DFT results

HSE06 hybrid DFT predicts that Sc2SnF8 (Cmc21) has a calculated least direct gap of 4.31 eV. the RPA on formation and cohesion (on PBEsol's orbitals) gives NbLiN2 (I41/amd) a formation energy by the RPA of -0.94 eV per atom. r2SCAN+rVV10 gives Mn2SbI (P4mm) a spin polarisation of a current along its best direction of 0.0 %, a largest altermagnetic splitting of 0.00 eV, a mean altermagnetic splitting of 0.000 eV and a lead of the best altermagnetic order over the best other of -0.5 meV per magnetic atom. rev-vdW-DF2 predicts that dipotassium monoxide (K2O) (R-3m) has a magnetic moment of 0.0 μB per atom. r2SCAN meta-GGA predicts that Ni5Fe4Ge3 (P4/mmm) has a shear modulus of 80 GPa and a Young's modulus of 211 GPa. r2SCAN+rVV10 gives CrIn2AsTe3 (R3m) a density of 5.88 g/cm³, an energy above competing phases of 28 meV/atom and a cohesive energy of 3.19 eV/atom. r2SCAN+U predicts that VFe3Li4O8 (P1) (remark: the magnetic order is undecided) has a magnetic moment of 0.0 μB per atom. r2SCAN meta-GGA gives NiCo2CaB2 (Cmmm) a density of 6.13 g/cm³, an energy above competing phases of 28 meV/atom, a cohesive energy of 5.03 eV/atom and a states at Fermi level of 0.37 per eV per atom.